DFT results

Crystal; Space group; Case; Functional; Remark; Principal ⁵⁵Mn hyperfine value (smallest in size) [MHz]; Principal ⁵⁵Mn hyperfine value (middle in size) [MHz]; Principal ⁵⁵Mn hyperfine value (largest in size) [MHz]; Core-polarization part of the isotropic ⁵⁵Mn hyperfine coupling [MHz]
hexagonal gallium mononitride; -; vacancy–Mn defect pair (VN–MnGa), charge +3, spin 2, about Cs symmetry, nucleus: Mn with 3 N at 1.88 to 1.91 Å, part of the defect and with the most spin; HSE06 hybrid DFT; "transition-metal guests' couplings missed their lab check; the orbital term is left out, and may be large"; 34.4; 54.5; 99.6; -232
hafnium zirconate; Pc; Mn replacing Hf (MnHf), polar orthorhombic phase, Hf and Zr in alternate (001) planes, charge +1, spin 2, about C1 symmetry, nucleus: Mn with 6 O at 1.87 to 1.99 Å, part of the defect and with the most spin; HSE06 hybrid DFT; "transition-metal guests' couplings missed their lab check; a state with opposed spins is lower; the ground state is unsure; the orbital term is left out, and may be large"; -88.5; -98.6; -112; -192